Calculated properties

At the vdW-DF3-opt2 level, BiAg3Se4 in #121 (remark: doubtful: it includes the strain energy of another functional's geometry) shows a ΔE relative to Pc of -19.47 meV atom⁻¹.